{"formula": "MnP-type NiSi (001)", "case": "5.5 Å slab", "xc": "PBEsol", "surface energy [J/m2]": 2.06}
{"formula": "Zr₂VSi₂ (100)", "sg": "P4/mbm, #127", "case": "13.3 Å slab", "xc": "PBEsol", "surface energy [J/m2]": 2.62}